{"formula": "CH3OH adsorbed on Ir(211) precovered with 1.6 (EtCp) per nm²", "case": "1.82 nm² cell", "xc": "rev-vdW-DF2", "shortest bond from adsorbate O to surface Ir [Å]": 2.26, "C-H bond length within the adsorbate [Å]": 1.10, "C-O bond length within the adsorbate [Å]": 1.46, "O-H bond length within the adsorbate [Å]": 0.99}